We ran rev-vdW-DF2 on a neutral Ca vacancy in CaRuPd2Ga4 (R-3m) (32-atom cell, from the pure elements) (remark: doubtful: it includes the strain energy of another functional's geometry) and found that its formation enthalpy is 2.9 eV.
We ran PBEsol on a neutral O interstitial in K2Pb2O3 (I213) (28-atom cell, from the pure elements) and found that its formation enthalpy is -0.2 eV.
When a neutral O monovacancy (VO) in AgMnO2 (C2/m) (36-atom supercell, referenced to the pure elements) is calculated with r2SCAN (remark: not the ground state), the formation enthalpy is 3.6 eV.
We ran HSE06 on a neutral N monovacancy (VN) (site 2 of 6) in YScAlN3 (P3m1) (48-atom supercell, referenced to the pure elements) (remark: doubtful: it includes the strain energy of another functional's geometry) and found that its formation enthalpy is 2.8 eV.
We ran PBEsol on a neutral Ge vacancy (site 3 of 3) in ScGe3 (Cmcm) (32-atom cell, Sc-rich) and found that its formation enthalpy is 0.8 eV.
We ran HSE06 on a neutral Al monovacancy (VAl) (site 1 of 6) in WAl3 (C2/m) (32-atom supercell, W-rich conditions) (remark: doubtful: it includes the strain energy of another functional's geometry) and found that its formation enthalpy is 2.5 eV.
We ran PET-OMat-S (machine-learned potential) on a neutral Se monovacancy (VSe) (site 1 of 5) in Zn6Se5Te (Cm) (36-atom supercell, referenced to the pure elements) and found that its formation enthalpy is 3.2 eV.
We ran r2SCAN+D4 on a neutral Te monovacancy (VTe) (site 3 of 6) in BiInSb2Te6 (P1) (30-atom supercell, referenced to the pure elements) (remark: doubtful: it includes the strain energy of another functional's geometry) and found that its formation enthalpy is 1.6 eV.
We ran PBEsol on a neutral Al interstitial (Al_i) in Zr2AgAl (P4/mmm) (32-atom supercell, referenced to the pure elements) and found that its formation enthalpy is 1.9 eV.
When a neutral Zn monovacancy (VZn) (next to 8 La) in CaLa2Zn3 (P4/mmm) (24-atom supercell, referenced to the pure elements) is calculated with PET-OMat-S (machine-learned potential), the formation enthalpy is 1.2 eV.
We ran r2SCAN on a neutral Cu vacancy (site 3 of 4) in PtPd2Cu9 (P4/mmm) (48-atom cell, from the pure elements) and found that its formation enthalpy is 1.3 eV.
When a neutral Cu interstitial (Cu_i) in Ca2CuZn4Ge3 (P-4m2) (30-atom supercell, referenced to the pure elements) is calculated with MACE-MPA-0 (machine-learned potential), the formation enthalpy is 1.0 eV.
We ran PBEsol on a neutral Sn interstitial (Sn_i) in Sr5Pd2Sn (Fmmm) (32-atom supercell, referenced to the pure elements) (remark: doubtful: a label or description may not fit the structure that was computed) and found that its formation enthalpy is -0.3 eV.
We ran r2SCAN+D4 on a neutral Li interstitial in hexagonal LaH3O3 (P63/m) (28-atom cell, from the pure elements) (remark: doubtful: it includes the strain energy of another functional's geometry) and found that its formation enthalpy is 0.6 eV.
When a neutral Ge monovacancy (VGe) (site 7 of 11) in ordered Ge0.6875Si0.3125 (P3m1) (48-atom supercell, Si-rich conditions) is calculated with PBEsol, the formation enthalpy is 2.1 eV.
When a neutral Ta monovacancy (VTa) in Ta2NbWRu2 (Cmmm) (24-atom supercell, referenced to the pure elements) is calculated with AM05 (remark: doubtful: it includes the strain energy of another functional's geometry), the formation enthalpy is 3.1 eV.
When a neutral In-on-Ir antisite in SrIr2In9 (P6/mmm) (36-atom cell, from the pure elements) is calculated with MACE-MPA-0 (machine-learned potential), the formation enthalpy is 1.7 eV.
We ran r2SCAN+SOC on a neutral Cu vacancy (next to 10 Cu and 2 Mo) in MoCu5 (R-3c) (36-atom cell, Cu-rich) (remark: doubtful: it includes the strain energy of another functional's geometry) and found that its formation enthalpy is 1.0 eV.
When a neutral S vacancy (next to 2 Mo and 1 V) in a sheet of MoVS4 (36-atom cell, from the pure elements) is calculated with HSE06 (remark: doubtful: it includes the strain energy of another functional's geometry), the formation enthalpy is 2.2 eV.
We ran r2SCAN on neutral antisite Ag on the Al sublattice (AgAl) (next to 7 Ag and 1 Al) in Ca2Ag7Al3 (P2/m) (24-atom supercell, referenced to the pure elements) and found that its formation enthalpy is 0.4 eV.
We ran r2SCAN+D4 on neutral antisite Cd on the S sublattice (CdS) in CdHg2STe2 (C2) (24-atom supercell, referenced to the pure elements) (remark: doubtful: it includes the strain energy of another functional's geometry) and found that its formation enthalpy is 1.6 eV.
When a neutral Zn vacancy in RuAuZn2 (P4/mmm) (32-atom cell, from the pure elements) is calculated with PET-MAD-S 1.6 (machine-learned potential), the formation enthalpy is 2.0 eV.
We ran PBEsol on a neutral Ta monovacancy (VTa) in TaRu3B (Pm-3m) (35-atom supercell, referenced to the pure elements) and found that its formation enthalpy is 5.0 eV.
When a neutral Si monovacancy (VSi) in Y2Cu3Si (Fmmm) (36-atom supercell, referenced to the pure elements) is calculated with HSE06 (remark: doubtful: it includes the strain energy of another functional's geometry), the formation enthalpy is 2.2 eV.